Calculated properties

compound  symmetry  case  method  result
1T-HfSe2  P-3m1  sheet, 3 layers  HSE06@PBE  electron affinity 4.7 eV
ordered Zr0.5Ti0.5Te0.75Se1.25  -  2D slab  PBE  enthalpy of mixing from the two-dimensional end members ZrTiSe4 and ZrTiTe4 of the same structure type 4.258 meV per atom